crystal & space group & method & electronic DOS at the Fermi energy [per eV per atom] \\
\hline
VLaSb$_3$ & Pbcm, No. 57 & r2SCAN+rVV10 & 0.40 \\
La & Im-3m, No. 229 & r²SCAN & 1.46 \\
Zn$_3$IrNi$_{12}$ & P4/mmm, No. 123 & r²SCAN & 0.78 \\
GaTaSc & P4/nmm, No. 129 & r²SCAN & 0.34 \\
Ir$_6$Ca$_4$O$_{19}$ & I23, No. 197 & r²SCAN & 0.19 \\
Pt$_8$Mn$_2$Ta & C2/m, No. 12 & r²SCAN & 0.71 \\
TaAs$_2$ & C2/m, No. 12 & r²SCAN & 0.066 \\
Pd$_6$AgYO$_8$ & Pm-3, No. 200 & r²SCAN & 0.16 \\
Cu$_2$RuY$_3$ & P4/mmm, No. 123 & r²SCAN & 0.57 \\
Zr5Nb & P-62m & r²SCAN & 1.30 \\
AlPtPr & Pnma, No. 62 & r²SCAN & 0.60 \\
Pt$_2$PdSc$_3$ & P-3m1, No. 164 & r²SCAN & 0.56 \\